Calculated properties

Q: What does r2SCAN+rVV10 give for the band of the bend of OH bonded to Hf and Si (mixed with the bend of OH bonded to Si; motion of the slab's own bonds; 2 modes per cell) at the reacting site before the step Hf-O-H* + SiH3(NiPr2) → Hf-O-SiH3* + HNiPr2 (earlier: HfCl4 binds at O-H and loses Cl as HCl, then H2O replaces the grafted group's Cl with OH, releasing HCl (three times)) on alpha-cristobalite SiO2 (101) surface carrying 4.9 × 10¹⁴ single silanols/cm² (in-plane cell area of 1.6 nm²) (remark: such values missed their lab check in r2SCAN+rVV10)?
A: The ν̃_harm of the band's lowest-wavenumber component is 996 cm⁻¹, the ν̃_harm of the band's highest-wavenumber component is 1015 cm⁻¹, the harmonic frequency ω seen with the IR field perpendicular to the surface plane is 996 cm⁻¹ and the harmonic vibrational frequency (E ∥ surface) is 1005 cm⁻¹.